First-principles data

compound	symmetry	case	theory	remark	result
AlIrTaTc(110) slab	F-43m, cubic	13.1 Å film	HSE12s	-	average DOS within approximately ±0.2 eV of the Fermi level 0.264 states/eV per atom
Ba2IrO4(100) slab	I4/mmm, tetragonal	6.0 Å film	HSE03	-	average DOS within approximately ±0.2 eV of the Fermi level 0.460 states/eV per atom
Hf2IrMn(110) slab	P4/mmm, tetragonal	4.5 Å film	HSE	-	average DOS within approximately ±0.2 eV of the Fermi level 0.463 states/eV per atom; spin polarization near EF 12.18 %; max. atomic spin moment ms 3.912 μB
Zr6InC	R-3	(11-20) surface, 12.8 Å film	r2SCAN+SOC	-	average DOS within approximately ±0.2 eV of the Fermi level 1.008 states/eV per atom
Sc4RuAg3	P4/mmm	(110) surface, 4.6 Å film	HSE	-	average DOS within approximately ±0.2 eV of the Fermi level 0.654 states/eV per atom
Sc2GeN	P63/mmc	(10-10) surface, 13.9 Å film	r²SCAN	-	average DOS within approximately ±0.2 eV of the Fermi level 0.379 states/eV per atom
SrCuZn2Ga	Imm2	-	vdW-DF3-opt1	-	average DOS within approximately ±0.2 eV of the Fermi level 0.513 states/eV per atom
CaPd2Sn(10-10) slab	P63/mmc, hexagonal	3.9 Å film	GGA-PBEsol	doubtful	average DOS within approximately ±0.2 eV of the Fermi level 0.641 states/eV per atom